Simulation summary

crystal	symmetry	case	method	result
Pd9In2Sb	P4/mmm, No. 123	neutral Pd vacancy (V_Pd) (site 4 of 4), 24-atom cell	MS1	density of states within about 0.4 eV of the Fermi level 0.560 states/eV per atom
IrCo6Ni	P-6m2, No. 187	neutral Co vacancy (V_Co) (site 2 of 2), 24-atom cell	DFT-PBEsol	density of states within about 0.4 eV of the Fermi level 1.167 states/eV per atom; spin polarisation near the Fermi level -26.64 %; net spin moment of the cell 30.28 μB; largest spin moment on one atom 1.659 μB
Ti2NbMo3N6	R3, No. 146	As-on-N substitution (As_N) (site 1 of 2), 1 in 24	DFT-PBEsol	density of states within about 0.4 eV of the Fermi level 0.353 states/eV per atom
Cu7Sn	Fm-3m, No. 225	neutral Cu vacancy (V_Cu) (next to 10 Cu and 2 Sn), 32-atom cell	r2SCAN+SOC	density of states within about 0.4 eV of the Fermi level 0.293 states/eV per atom
Hf2TiSSe5	P3m1	As substituting for S, 1 in 4	rVV10	density of states within about 0.4 eV of the Fermi level 0.267 states/eV per atom
Mn5Si3-type Zr5Si3	-	As-on-Si substitution (As_Si), 1 in 12	DFT-HSE06	density of states within about 0.4 eV of the Fermi level 0.388 states/eV per atom
BaMg4Ge3	P4/mmm	neutral Mg vacancy, 32-atom cell	DFT-PBEsol	density of states within about 0.4 eV of the Fermi level 0.238 states/eV per atom
L12 Ni3Ge	Pm-3m, No. 221	-	LDA (VWN)	density of states within about 0.4 eV of the Fermi level 0.687 states/eV per atom
ScPdAg	Cmcm, No. 63	neutral Ag vacancy (V_Ag), 36-atom cell	r2SCAN+SOC	density of states within about 0.4 eV of the Fermi level 0.472 states/eV per atom
Ca2Pt3Zn	R-3m, No. 166	neutral H interstitial defect (H_i), 24-atom cell	optB88-vdW	density of states within about 0.4 eV of the Fermi level 0.348 states/eV per atom
Nb3Au	Pm-3n	Sb substituting for Nb, 8.33% Sb	HSEsol	density of states within about 0.4 eV of the Fermi level 0.738 states/eV per atom
A15 Nb3Pt	-	vanadium-on-Pt substitution, 1 in 8	DFT-r2SCAN	density of states within about 0.4 eV of the Fermi level 0.938 states/eV per atom